First-principles data

When one impact of a neutral 50 eV Ar atom on bare Mo(110) (incident at 55° from the normal, on a line that passes 1.28 Å from Mo at the top and 1.59 Å from Mo at the top, slab at 0 K, depths below the host's highest atom, negative above it) is calculated with r²SCAN molecular dynamics (remark: one trajectory, not a mean), the distance of the incident particle from the nearest target atom 26 fs into the simulation is 2.11 angstrom, the distance of the incident particle from the nearest target atom 30.4 fs into the simulation is 1.71 angstrom, the distance of the incident particle from the nearest target atom 33.3 fs into the simulation is 1.63 angstrom, the distance of the incident particle from the nearest target atom 44.8 fs into the simulation is 1.99 angstrom, the distance of the incident particle from the nearest target atom 63.6 fs into the simulation is 2.31 angstrom and the distance of the incident particle from the nearest target atom 86.5 fs into the simulation is 3.40 angstrom.
When one impact of a neutral 25 eV Kr atom on p(2×2) asymmetric-dimer model of clean Si(100) (incident along the normal, aimed at a point 0.1 Å from the highest Si atom, on a line that passes 0.10 Å from Si at the top and 1.82 Å from Si 1.4 Å below the top, slab at 0 K, depths below the host's highest atom, negative above it) is calculated with r²SCAN molecular dynamics (remark: one trajectory, not a mean), the distance of the incident particle from the nearest target atom 69.8 fs into the simulation is 2.92 angstrom, the distance of the incident particle from the nearest target atom 121.3 fs into the simulation is 2.50 angstrom, the distance of the incident particle from the nearest target atom 205.3 fs into the simulation is 2.86 angstrom, the distance of the incident particle from the nearest target atom 304.3 fs into the simulation is 3.66 angstrom and the distance of the incident particle from the nearest target atom 358.3 fs into the simulation is 4.29 angstrom.